Simulation summary

Q: What does RPBE//rev-vdW-DF2 give for the decomposition of chemisorbed or physisorbed CHC(C)NH to surface-bound CHC(C)N and H on Co/Si-terminated CoSi2(110)?
A: The Ea from the adsorbed reactant is 1.11 eV.